{"compound": "CuAgF6", "space_group": "P312", "method": "mTASK", "electron effective mass [m_0]": 1.63}
{"compound": "Cu4PtIr3", "space_group": "P4/mmm", "method": "hybrid DFT (HSE06)", "DOS near EF (about ±0.2 eV) [states/eV per atom]": 0.969}